{"compound": "Ge3TiO8", "space_group": "Immm", "system": "at the lattice parameters of Ge3SiO8", "method": "DFT (PBE)", "directional harmonic mean hole mass ⟨1/m_h*⟩⁻¹ [m0]": 1.417}
{"compound": "HfZrGe2O8", "space_group": "Pmmm", "system": "under biaxial strain of +2% in the (001) plane", "method": "r2SCAN meta-GGA", "directional harmonic mean hole mass ⟨1/m_h*⟩⁻¹ [m0]": 2.066}
{"compound": "LiBiO3", "space_group": "R-3c", "method": "revPBE", "remark": "doubtful: the gap is so narrow that the bands may be inverted", "directional harmonic mean hole mass ⟨1/m_h*⟩⁻¹ [m0]": 0.420}
{"compound": "CaPbTe2", "space_group": "P4/mmm", "system": "under biaxial strain of +1.6% in the (001) plane", "method": "TPSS", "directional harmonic mean hole mass ⟨1/m_h*⟩⁻¹ [m0]": 0.186, "total energy per atom referenced to zero strain [meV atom⁻¹]": 4.907, "average in-plane normal stress (+ tensile, − compressive) [GPa]": 1.532}